Computed values

Crystal & Space group & Case & Method & Remark & Result \\
\hline
RhPd2In4 & No. 139 & - & vdW-DF-C09 & - & density of states N(E) averaged over approximately EF ± 0.4 eV 0.492 states/eV per atom \\
(11-20)-oriented NaAcPo2 surface & No. 166 & 12.0 Å film & HSE & - & theoretical lowest direct band-gap energy E_dir 1.672 eV \\
(001)-oriented YPdGe2 surface & No. 63 & 8.5 Å film & r²SCAN & - & density of states N(E) averaged over approximately EF ± 0.2 eV 0.445 states/eV per atom \\
PbGeP2O8 & No. 15 & point defect P_Ge[0], 48-atom cell, from the pure elements & GGA-PBEsol & - & formation energy 2.30 eV \\
Ta3AgAu & No. 107 & - & r²SCAN & - & mean atomic volume 17.5 Å³/atom \\
Sn3Ge7Si2 & No. 8 & point defect Al_Ge (site 3 of 7), 1 in 21 & HSE & doubtful: it includes the strain energy of another functional's geometry & substitution energy 0.35 eV \\
(110)-oriented TaRh4Al5 surface & No. 123 & 8.3 Å film & GGA-PBEsol & - & E_vac − EF 4.72 eV \\
Zr3Nb2Sn3 & No. 193 & point defect In_Sn, 1 in 12 & r²SCAN & - & density of states N(E) averaged over approximately EF ± 0.4 eV 0.627 states/eV per atom \\
HfTa5C6 & C2/m & neutral C interstitial, 36-atom cell, from the pure elements & GGA-PBEsol & - & formation energy 5.02 eV \\
(110)-oriented Sr3YZn4 surface & No. 123 & 5.3 Å film & HISS & - & E_vac − EF 2.80 eV \\
Ag8Al & I4/mmm & (100) surface, 4.3 Å film & HSE & doubtful: it includes the strain energy of another functional's geometry & surface energy 0.93 J m-2 \\
MnCoGe & P63/mmc & (10-10) surface, 7.0 Å film & r²SCAN & doubtful & surface energy 1.79 J m-2 \\
(010)-oriented Rb2MgZn2Se4 surface & No. 12 & 8.0 Å film & GGA-PBEsol & - & conduction band minimum below the vacuum level 2.99 eV \\
Zr2CuAs4 & No. 115 & point defect Kr_i[0], 28-atom cell, from the pure elements & SG4 & doubtful: it includes the strain energy of another functional's geometry & formation energy 5.45 eV \\
Na2LiTaS4 & No. 111 & - & DSH & - & theoretical width of the largest electronic gap close to EF 6.133 eV; theoretical E_LUMO − E_HOMO 6.133 eV \\
(10-10)-oriented Ti3Ni3GeSi2 surface & No. 189 & 10.5 Å film & GGA-PBEsol & - & E_vac − EF 3.70 eV \\